Simulation summary

## BiLa2Te (R-3m), (10-17) slab
r2SCAN+rVV10 results
surface energy per unit area: 0.81 J/m2